Calculated properties

cubic Au3Cr in Pm-3m by SCAN (remark: doubtful: it includes the strain energy of another functional's geometry) → formation energy from the elements -0.15 eV/atom
Sn2S3Te in P-3m1 by DFT-LDA (remark: doubtful: it includes the strain energy of another functional's geometry) → formation energy from the elements -0.41 eV/atom
Ti6HfSiC4 in P-6m2 by HSE → formation energy from the elements -0.86 eV/atom
RhPt in P4/mmm by RPA@r2SCAN → formation energy from the elements -0.02 eV/atom
tetragonal AlSrSi in I4_1md by GGA-PBEsol → formation energy from the elements -0.39 eV/atom
tetragonal Al2ZnZr in P4/mmm by optB88-vdW → formation energy from the elements -0.48 eV/atom
rhombohedral Al3Sc4N7 in R3m by r2SCAN+rVV10 → formation energy from the elements -1.86 eV/atom
orthorhombic AlInBP3 in Pmn2_1 by GGA-PBEsol → formation energy from the elements -0.20 eV/atom
tetragonal Cu4Ni in I4/m by SCAN (remark: doubtful: it includes the strain energy of another functional's geometry) → formation energy from the elements 0.02 eV/atom
rhombohedral CaAg4Sb2 in R-3m by PET-OMAD-S (machine-learned potential) → formation energy from the elements -0.29 eV/atom
tetragonal MoNb2Hf in P4/mmm by HSE → formation energy from the elements -0.01 eV/atom
hexagonal BiAu2Ni3 in P-6m2 by optB88-vdW → formation energy from the elements 0.18 eV/atom
tetragonal CdAgRbTe2 in I-4m2 by r²SCAN → formation energy from the elements -0.70 eV/atom
tetragonal Ir2NbTiCa in I-4m2 by r²SCAN → formation energy from the elements -0.68 eV/atom
tetragonal Ag2BaF8 in I422 by GGA-PBEsol → formation energy from the elements -1.87 eV/atom
monoclinic NbTaZrSi6 in P2 by PET-OMAD-S (machine-learned potential) → formation energy from the elements -0.62 eV/atom
trigonal Zn2Hg2S3Te in P3m1 by GGA-PBEsol → formation energy from the elements -0.37 eV/atom
trigonal ordered CGe0.5Si0.5 in P3m1 by OFR2 (remark: doubtful: it includes the strain energy of another functional's geometry) → formation energy from the elements 0.64 eV/atom
orthorhombic B4P2AsSb in Amm2 by r²SCAN → formation energy from the elements -0.08 eV/atom
ZrWGe2Si2 in C2/m by SOGGA (remark: doubtful: it includes the strain energy of another functional's geometry) → formation energy from the elements -0.40 eV/atom
monoclinic Ag2Na4Rb2S3O in Pm by GGA-PBEsol (remark: doubtful: it relaxed to a cell whose proportions differ from the given one's by over 8%) → formation energy from the elements -0.86 eV/atom
trigonal Ge3Sn3S4Se2 in P3m1 by GGA-PBEsol → formation energy from the elements -0.35 eV/atom
monoclinic NbAlO4 by r²SCAN → formation energy from the elements -3.09 eV/atom
trigonal VZrHfN3 in P3m1 by SCAN (remark: not the ground state; doubtful: it includes the strain energy of another functional's geometry) → formation energy from the elements -1.67 eV/atom